Computed values

## glassy GeSe, reaction Ge-Ge + NH3 → Ge-NH2 + H-Ge of one molecule with one Ge-Ge bond, in the reacted configuration of a chosen 2.64 Å Ge–Ge bond whose attacked Ge is bonded to 2 Se and 1 Ge and whose leaving Ge is bonded to 2 Se and 2 Ge at 109°, 111° and 131° to it
r2SCAN+rVV10 results
remark: a learned potential made the glass; other bonds change too
distance d between the Ge at the site of attack and the leaving Ge: 3.42 angstrom
d(Ge–N) between the attacked atom and the N from the molecule: 1.81 angstrom
d(N_molecule–H_transferred): 2.80 angstrom
internuclear distance r from the migrating H to the leaving-group Ge: 1.96 angstrom